With PBEsol, we obtain for RbKZnSn (P21/m, No. 11) (biaxial ε_∥ = +2.4%, (001) plane) a computed energy band gap of 0.37 eV. With r2SCAN, we obtain for Au3CuAg2 (C2/m, No. 12) (ε_[010] = +1.5%, uniaxial) a computed energy band gap of 0.00 eV. With AM05, we obtain for MgAg2SnTe4 (I-4) (+2.4% uniaxial strain along [100]) a computed energy band gap of 0.28 eV. Calculations on TiSiC2 (R3m, No. 160) (+2% equibiaxial strain in (0001), other strain components zero) with HSE06 yield a computed energy band gap of 1.80 eV. With HSE12s, we obtain for ZnLaPtAu (R3m, No. 160) a computed energy band gap of 0.00 eV. With HSE12s, we obtain for BiAsSe2Te (P21/m, No. 11) (at 3 gigapascals) a computed energy band gap of 0.45 eV. With WC, we obtain for galena (PbS) (biaxial ε_∥ = -1%, (111) plane) (remark: doubtful: the gap is so narrow that the bands may be crossed or inverted) a computed energy band gap of 0.13 eV. In the lab, unstrained PbS (NaCl type, Fm-3m) shows a band gap of 0.42 eV (300 K, direct). Calculations on AlNbO4 (P2/c, No. 13) (biaxial ε_∥ = -1%, (100) plane) with SCAN0 yield a computed energy band gap of 5.92 eV. With evGW0@r²SCAN, we obtain for AgSbO3 (C2/m, No. 12) a computed energy band gap of 1.95 eV. In the lab, AgSbO3 (phase not stated) shows a band gap of 2.3 eV. With SCAN+rVV10, we obtain for InSb (P42/mnm, No. 136) a computed energy band gap of 0.00 eV. As measured, InSb (zincblende, F-43m) has a band gap of 0.18 eV (298 K). Calculations on CaSnSeTe (Pmm2, No. 25) with HSEsol yield a computed energy band gap of 0.46 eV. Calculations on In2Al2PSb3 (P3m1) with CAM-B3LYP yield a computed energy band gap of 2.54 eV.